Within r²SCAN, an O atom (bonded to 1 In, 1 Ga and 2 Zn; to 1 Ga and 2 Zn without the defect; 3.00 Å from the defect) at an O vacancy (charge 0; the missing O was bonded to 2 Ga and 2 Zn; nearest metals Ga at 1.5 Å, Zn at 1.8 Å, Zn at 1.9 Å, Ga at 2.4 Å and Zn at 3.5 Å) in a-InGaZnO4 obtained at a quenching rate of 3 K ps⁻¹ (remark: such values missed their lab check; a learned potential made the glass) is found to have a ¹⁷O quadrupole coupling constant (C_Q) of 3.15 MHz and a η_Q of 0.13.